With rev-vdW-DF2, we obtain for adsorbed CCHCHCCC on Ru(10-11) (remark: this method missed its lab check) a formation energy relative to CH4(g) and H2(g) of 5.25 eV.